DFT results

Calculations on BC2N in P-6m2 with r²SCAN+rVV10 yield a volume of 8.7 Å³/atom.
Calculations on Zr3NS4O17F5 in P1 with r2SCAN yield a volume of 14.6 Å³/atom.